Simulation summary

Calculations on triclinic C₃₂H₃₆Cl₂N₄O₄Ru (P-1, No. 2) with r2SCAN+rVV10 shifted to the HSE06 gap yield a refractive index at long wavelengths of 1.90, an electronic permittivity of 3.60, a refractive index at 589 nm of 2.12, a birefringence at long wavelengths of 0.400, a birefringence at 589 nm of 0.727 and an onset of direct absorption at 1 per μm of 2.26 eV.
Calculations on monoclinic TaPNCl₇ (P2₁/c, No. 14) with r2SCAN+rVV10 shifted to the HSE06 gap yield a refractive index at long wavelengths of 1.89, an electronic permittivity of 3.59, a refractive index at 589 nm of 1.95, a birefringence at long wavelengths of 0.022, a birefringence at 589 nm of 0.027 and a Abbe number of 22.
Calculations on tetragonal ordered Ba₀.₂₅Sr₀.₇₅Cl₂ (I4/mmm, No. 139) with r2SCAN+rVV10 shifted to the HSE06 gap yield a refractive index at long wavelengths of 1.70, an electronic permittivity of 2.88, a refractive index at 589 nm of 1.72, a birefringence at long wavelengths of 0.000, a birefringence at 589 nm of 0.000 and a Abbe number of 49.
With r2SCAN shifted to the HSE06 gap, we obtain for monoclinic barium scandium tantalum sulfide Ba₂ScTaS₆ (P2₁/c, No. 14) a refractive index at long wavelengths of 2.94, an electronic permittivity of 8.64, a refractive index at 589 nm of 3.82, a birefringence at long wavelengths of 0.014, a birefringence at 589 nm of 0.080 and an onset of direct absorption at 1 per μm of 1.66 eV.